Compound & Symmetry & Theory & Remark & Result \\
\hline
Ag₂SrGeS₄ & No. 23 & hybrid DFT (HSE06) & - & Nv*K* for holes (HSE06) 1.1; HSE06 hole effective mass along the lightest direction 0.31 m₀; HSE06-calculated hole mass mh along the highest-mass direction 0.85 m₀; minimum same-k energy spacing between the topmost valence band and the next near the valence band maximum in HSE06 1.88 eV; assured Nv*K* for holes (HSE06) 1.1; assured hole DOS mass mdh calculated with the HSE06 hybrid functional 0.45 m₀ \\
IrAgS₂ & No. 166 & hybrid DFT (HSE06) & - & Nv*K* for holes (HSE06) 7.7; HSE06 hole effective mass along the lightest direction 0.67 m₀; HSE06-calculated hole mass mh along the highest-mass direction 1.12 m₀; minimum same-k energy spacing between the topmost valence band and the next near the valence band maximum in HSE06 0.41 eV; assured Nv*K* for holes (HSE06) 7.7; assured hole DOS mass mdh calculated with the HSE06 hybrid functional 3.59 m₀ \\
Mg2Ge2AsP3 & C2 & hybrid DFT (HSE06) & - & Nv*K* for holes (HSE06) 0.9; HSE06 hole effective mass along the lightest direction 0.31 m₀; HSE06-calculated hole mass mh along the highest-mass direction 0.58 m₀; minimum same-k energy spacing between the topmost valence band and the next near the valence band maximum in HSE06 0.16 eV; assured Nv*K* for holes (HSE06) 0.9; assured hole DOS mass mdh calculated with the HSE06 hybrid functional 0.41 m₀ \\
CdCa₂P₂ & No. 36 & hybrid DFT (HSE06) & - & Nv*K* for holes (HSE06) 1.4; HSE06 hole effective mass along the lightest direction 0.24 m₀; HSE06-calculated hole mass mh along the highest-mass direction 1.52 m₀; minimum same-k energy spacing between the topmost valence band and the next near the valence band maximum in HSE06 0.08 eV; assured Nv*K* for holes (HSE06) 1.4; assured hole DOS mass mdh calculated with the HSE06 hybrid functional 0.62 m₀ \\
Ag₃PTe₄ & No. 31 & hybrid DFT (HSE06) & - & Nv*K* for holes (HSE06) 1.0; HSE06 hole effective mass along the lightest direction 0.17 m₀; HSE06-calculated hole mass mh along the highest-mass direction 0.86 m₀; minimum same-k energy spacing between the topmost valence band and the next near the valence band maximum in HSE06 0.11 eV; assured Nv*K* for holes (HSE06) 1.0; assured hole DOS mass mdh calculated with the HSE06 hybrid functional 0.33 m₀ \\
ordered InSb₀.₇₅P₀.₂₅ & No. 25 & hybrid DFT (HSE06) & - & Nv*K* for holes (HSE06) 0.9; HSE06 hole effective mass along the lightest direction 0.08 m₀; HSE06-calculated hole mass mh along the highest-mass direction 0.82 m₀; minimum same-k energy spacing between the topmost valence band and the next near the valence band maximum in HSE06 0.13 eV; assured Nv*K* for holes (HSE06) 0.9; assured hole DOS mass mdh calculated with the HSE06 hybrid functional 0.18 m₀ \\
rock-salt barium telluride & No. 225 & hybrid DFT (HSE06) & - & Nv*K* for holes (HSE06) 2.1; HSE06 hole effective mass along the lightest direction 0.53 m₀; HSE06-calculated hole mass mh along the highest-mass direction 0.53 m₀; minimum same-k energy spacing between the topmost valence band and the next near the valence band maximum in HSE06 0.00 eV; assured Nv*K* for holes (HSE06) 2.1; assured hole DOS mass mdh calculated with the HSE06 hybrid functional 0.86 m₀ \\
InZnPSe & No. 160 & hybrid DFT (HSE06) & - & Nv*K* for holes (HSE06) 1.1; HSE06 hole effective mass along the lightest direction 0.38 m₀; HSE06-calculated hole mass mh along the highest-mass direction 1.55 m₀; minimum same-k energy spacing between the topmost valence band and the next near the valence band maximum in HSE06 0.07 eV; assured Nv*K* for holes (HSE06) 1.1; assured hole DOS mass mdh calculated with the HSE06 hybrid functional 0.54 m₀ \\
stannite-type CdCu₂SiTe₄ & - & hybrid DFT (HSE06) & - & Nv*K* for holes (HSE06) 1.9; HSE06 hole effective mass along the lightest direction 0.39 m₀; HSE06-calculated hole mass mh along the highest-mass direction 0.46 m₀; minimum same-k energy spacing between the topmost valence band and the next near the valence band maximum in HSE06 0.00 eV; assured Nv*K* for holes (HSE06) 1.9; assured hole DOS mass mdh calculated with the HSE06 hybrid functional 0.66 m₀ \\
SnBeAg₂S₄ & No. 82 & hybrid DFT (HSE06) & - & Nv*K* for holes (HSE06) 2.1; HSE06 hole effective mass along the lightest direction 1.10 m₀; HSE06-calculated hole mass mh along the highest-mass direction 1.27 m₀; minimum same-k energy spacing between the topmost valence band and the next near the valence band maximum in HSE06 0.17 eV; assured Nv*K* for holes (HSE06) 1.7; assured hole DOS mass mdh calculated with the HSE06 hybrid functional 1.54 m₀ \\
CdSiN2 & Pna21 & hybrid DFT (HSE06) & - & Nv*K* for holes (HSE06) 2.7; HSE06 hole effective mass along the lightest direction 0.56 m₀; HSE06-calculated hole mass mh along the highest-mass direction 2.34 m₀; minimum same-k energy spacing between the topmost valence band and the next near the valence band maximum in HSE06 0.00 eV; assured Nv*K* for holes (HSE06) 2.7; assured hole DOS mass mdh calculated with the HSE06 hybrid functional 2.05 m₀ \\
MgHgCd2Se4 & I-42m & hybrid DFT (HSE06) & - & Nv*K* for holes (HSE06) 1.6; HSE06 hole effective mass along the lightest direction 0.79 m₀; HSE06-calculated hole mass mh along the highest-mass direction 0.81 m₀; minimum same-k energy spacing between the topmost valence band and the next near the valence band maximum in HSE06 0.01 eV; assured Nv*K* for holes (HSE06) 1.6; assured hole DOS mass mdh calculated with the HSE06 hybrid functional 1.11 m₀ \\
InMgCuTe₃ & No. 8 & hybrid DFT (HSE06) & - & Nv*K* for holes (HSE06) 1.1; HSE06 hole effective mass along the lightest direction 0.27 m₀; HSE06-calculated hole mass mh along the highest-mass direction 1.45 m₀; minimum same-k energy spacing between the topmost valence band and the next near the valence band maximum in HSE06 0.04 eV; assured Nv*K* for holes (HSE06) 1.1; assured hole DOS mass mdh calculated with the HSE06 hybrid functional 0.51 m₀ \\
Zn2GeSiP4 & I-4 & hybrid DFT (HSE06) & - & Nv*K* for holes (HSE06) 1.3; HSE06 hole effective mass along the lightest direction 0.44 m₀; HSE06-calculated hole mass mh along the highest-mass direction 0.51 m₀; minimum same-k energy spacing between the topmost valence band and the next near the valence band maximum in HSE06 0.05 eV; assured Nv*K* for holes (HSE06) 1.3; assured hole DOS mass mdh calculated with the HSE06 hybrid functional 0.58 m₀ \\
magnesium germanium phosphide (MgGeP₂) & No. 122 & hybrid DFT (HSE06) & - & Nv*K* for holes (HSE06) 0.9; HSE06 hole effective mass along the lightest direction 0.32 m₀; HSE06-calculated hole mass mh along the highest-mass direction 0.57 m₀; minimum same-k energy spacing between the topmost valence band and the next near the valence band maximum in HSE06 0.18 eV; assured Nv*K* for holes (HSE06) 0.9; assured hole DOS mass mdh calculated with the HSE06 hybrid functional 0.43 m₀ \\
Ag₃YTe₃ & No. 148 & hybrid DFT (HSE06) & - & Nv*K* for holes (HSE06) 1.0; HSE06 hole effective mass along the lightest direction 0.22 m₀; HSE06-calculated hole mass mh along the highest-mass direction 0.70 m₀; minimum same-k energy spacing between the topmost valence band and the next near the valence band maximum in HSE06 0.17 eV; assured Nv*K* for holes (HSE06) 1.0; assured hole DOS mass mdh calculated with the HSE06 hybrid functional 0.29 m₀ \\
GaYBa₂Te₅ & No. 36 & hybrid DFT (HSE06) & - & Nv*K* for holes (HSE06) 0.9; HSE06 hole effective mass along the lightest direction 0.34 m₀; HSE06-calculated hole mass mh along the highest-mass direction 0.89 m₀; minimum same-k energy spacing between the topmost valence band and the next near the valence band maximum in HSE06 0.07 eV; assured Nv*K* for holes (HSE06) 0.9; assured hole DOS mass mdh calculated with the HSE06 hybrid functional 0.50 m₀ \\
LN-type zinc metastannate & - & hybrid DFT (HSE06) & - & Nv*K* for holes (HSE06) 3.7; HSE06 hole effective mass along the lightest direction 2.92 m₀; HSE06-calculated hole mass mh along the highest-mass direction 5.37 m₀; minimum same-k energy spacing between the topmost valence band and the next near the valence band maximum in HSE06 0.01 eV; assured Nv*K* for holes (HSE06) 3.1; assured hole DOS mass mdh calculated with the HSE06 hybrid functional 6.18 m₀ \\
PtGeS & No. 29 & hybrid DFT (HSE06) & - & Nv*K* for holes (HSE06) 3.3; HSE06 hole effective mass along the lightest direction 0.31 m₀; HSE06-calculated hole mass mh along the highest-mass direction 0.70 m₀; minimum same-k energy spacing between the topmost valence band and the next near the valence band maximum in HSE06 0.10 eV; assured Nv*K* for holes (HSE06) 3.0; assured hole DOS mass mdh calculated with the HSE06 hybrid functional 0.88 m₀ \\
LuAP (LuAlO₃) & No. 62 & hybrid DFT (HSE06) & - & Nv*K* for holes (HSE06) 0.9; HSE06 hole effective mass along the lightest direction 1.47 m₀; HSE06-calculated hole mass mh along the highest-mass direction 3.65 m₀; minimum same-k energy spacing between the topmost valence band and the next near the valence band maximum in HSE06 0.05 eV; assured Nv*K* for holes (HSE06) 0.9; assured hole DOS mass mdh calculated with the HSE06 hybrid functional 2.08 m₀ \\
Ba2Cu2HfSe5 & C2/m & hybrid DFT (HSE06) & - & Nv*K* for holes (HSE06) 0.9; HSE06 hole effective mass along the lightest direction 0.41 m₀; HSE06-calculated hole mass mh along the highest-mass direction 1.14 m₀; minimum same-k energy spacing between the topmost valence band and the next near the valence band maximum in HSE06 0.12 eV; assured Nv*K* for holes (HSE06) 0.9; assured hole DOS mass mdh calculated with the HSE06 hybrid functional 0.55 m₀ \\
germanium ditelluride (GeTe₂) & No. 122 & hybrid DFT (HSE06) & - & Nv*K* for holes (HSE06) 0.9; HSE06 hole effective mass along the lightest direction 0.28 m₀; HSE06-calculated hole mass mh along the highest-mass direction 0.57 m₀; minimum same-k energy spacing between the topmost valence band and the next near the valence band maximum in HSE06 0.22 eV; assured Nv*K* for holes (HSE06) 0.9; assured hole DOS mass mdh calculated with the HSE06 hybrid functional 0.40 m₀ \\
InGa3As4 & P-43m & hybrid DFT (HSE06) & - & Nv*K* for holes (HSE06) 1.9; HSE06 hole effective mass along the lightest direction 0.42 m₀; HSE06-calculated hole mass mh along the highest-mass direction 0.42 m₀; minimum same-k energy spacing between the topmost valence band and the next near the valence band maximum in HSE06 0.00 eV; assured Nv*K* for holes (HSE06) 1.9; assured hole DOS mass mdh calculated with the HSE06 hybrid functional 0.65 m₀ \\
InPrTe₂ & No. 166 & hybrid DFT (HSE06) & without spin-orbit coupling & Nv*K* for holes (HSE06) 0.9; HSE06 hole effective mass along the lightest direction 0.14 m₀; HSE06-calculated hole mass mh along the highest-mass direction 0.16 m₀; minimum same-k energy spacing between the topmost valence band and the next near the valence band maximum in HSE06 1.75 eV; assured Nv*K* for holes (HSE06) 0.9; assured hole DOS mass mdh calculated with the HSE06 hybrid functional 0.15 m₀ \\
SnGa₄Sb₂Se & No. 121 & hybrid DFT (HSE06) & - & Nv*K* for holes (HSE06) 1.1; HSE06 hole effective mass along the lightest direction 0.26 m₀; HSE06-calculated hole mass mh along the highest-mass direction 0.45 m₀; minimum same-k energy spacing between the topmost valence band and the next near the valence band maximum in HSE06 0.06 eV; assured Nv*K* for holes (HSE06) 1.1; assured hole DOS mass mdh calculated with the HSE06 hybrid functional 0.37 m₀ \\
Ag₃Ge₅P₆ & No. 217 & hybrid DFT (HSE06) & - & Nv*K* for holes (HSE06) 22.3; HSE06 hole effective mass along the lightest direction 0.67 m₀; HSE06-calculated hole mass mh along the highest-mass direction 0.67 m₀; minimum same-k energy spacing between the topmost valence band and the next near the valence band maximum in HSE06 0.77 eV; assured Nv*K* for holes (HSE06) 22.3; assured hole DOS mass mdh calculated with the HSE06 hybrid functional 5.34 m₀ \\
ordered CuIn₀.₅Al₀.₅Se₂ & No. 82 & hybrid DFT (HSE06) & - & Nv*K* for holes (HSE06) 1.5; HSE06 hole effective mass along the lightest direction 0.86 m₀; HSE06-calculated hole mass mh along the highest-mass direction 1.01 m₀; minimum same-k energy spacing between the topmost valence band and the next near the valence band maximum in HSE06 0.01 eV; assured Nv*K* for holes (HSE06) 1.5; assured hole DOS mass mdh calculated with the HSE06 hybrid functional 1.25 m₀ \\
InCdAgS₃ & No. 8 & hybrid DFT (HSE06) & - & Nv*K* for holes (HSE06) 6.5; HSE06 hole effective mass along the lightest direction 0.31 m₀; minimum same-k energy spacing between the topmost valence band and the next near the valence band maximum in HSE06 0.34 eV; assured Nv*K* for holes (HSE06) 4.9; assured hole DOS mass mdh calculated with the HSE06 hybrid functional 2.03 m₀ \\
Ag3AuTe2 & I4132 & hybrid DFT (HSE06) & - & Nv*K* for holes (HSE06) 14.8; HSE06 hole effective mass along the lightest direction 0.82 m₀; HSE06-calculated hole mass mh along the highest-mass direction 0.82 m₀; minimum same-k energy spacing between the topmost valence band and the next near the valence band maximum in HSE06 0.04 eV; assured Nv*K* for holes (HSE06) 14.8; assured hole DOS mass mdh calculated with the HSE06 hybrid functional 4.97 m₀ \\
ordered Ga₀.₅Al₀.₅As₀.₅P₀.₅ & No. 160 & hybrid DFT (HSE06) & - & Nv*K* for holes (HSE06) 1.1; HSE06 hole effective mass along the lightest direction 0.41 m₀; HSE06-calculated hole mass mh along the highest-mass direction 1.01 m₀; minimum same-k energy spacing between the topmost valence band and the next near the valence band maximum in HSE06 0.05 eV; assured Nv*K* for holes (HSE06) 1.1; assured hole DOS mass mdh calculated with the HSE06 hybrid functional 0.56 m₀ \\
Cu2ZnSiTe2S2 & C2 & hybrid DFT (HSE06) & - & Nv*K* for holes (HSE06) 0.9; HSE06 hole effective mass along the lightest direction 0.53 m₀; HSE06-calculated hole mass mh along the highest-mass direction 1.16 m₀; minimum same-k energy spacing between the topmost valence band and the next near the valence band maximum in HSE06 0.11 eV; assured Nv*K* for holes (HSE06) 0.9; assured hole DOS mass mdh calculated with the HSE06 hybrid functional 0.65 m₀ \\
Zn₂CdTe₂S & No. 36 & hybrid DFT (HSE06) & - & Nv*K* for holes (HSE06) 1.0; HSE06 hole effective mass along the lightest direction 0.38 m₀; HSE06-calculated hole mass mh along the highest-mass direction 1.54 m₀; minimum same-k energy spacing between the topmost valence band and the next near the valence band maximum in HSE06 0.10 eV; assured Nv*K* for holes (HSE06) 1.0; assured hole DOS mass mdh calculated with the HSE06 hybrid functional 0.52 m₀ \\